DFT results

According to transition-state theory on HSE06-D3(BJ)//r2SCAN+rVV10, bis(ethylcyclopentadienyl)ruthenium adsorbed on a full inhibitor layer of tris(dimethylamino)(methyl)silane (bound by SiMe(NMe2)3 + H* → SiC5H15N2* + C2H7N; 1.4 per nm²), less one molecule per cell, on amorphous SiO2 film surface with an areal OH density of 4.1/nm² (1.45 nm² of surface per supercell) (remark: not checked against measurements; one patch of a glass that a learned potential made; the slab has a lower form; with estimated vibrations) has an Arrhenius activation energy of molecular desorption at 250 °C of 1.13 eV, a log10(k_des/s⁻¹) for molecular desorption at 150 °C of 4.7, a log10(k_des/s⁻¹) for molecular desorption at 250 °C of 7.3 and a log10(k_des/s⁻¹) for molecular desorption at 350 °C of 9.1.